Computed values

SrPtO₃ (strontium platinum oxide) (Imma) / HSEsol / computed band gap Eg: 1.4 eV
intermetallic TiMo (Fd3̄m) / PBEsol / computed band gap Eg: 0.0 eV
intermetallic Au₂Pb₅ (R3̄m), P = 1.5 GPa / HISS+SOC / computed band gap Eg: 0.0 eV
LiCd2GaS4 (I-4) / HSE06 / computed band gap Eg: 3.0 eV
Nb2Mn (P-3m1) / SCAN+rVV10 / computed band gap Eg: 0.0 eV
NbVCl₆ (niobium vanadium chloride) (Fm3̄m) / PBEsol+SOC / computed band gap Eg: 0.0 eV
Au₂ZnSiSe₄ (Pmn2₁), -2% [001] uniaxial strain / HSE06 / computed band gap Eg: 1.8 eV
tongbaite (trichromium dicarbide) / HSE06 / computed band gap Eg: 0.0 eV [measured: band gap = 0 eV (metallic, no gap)]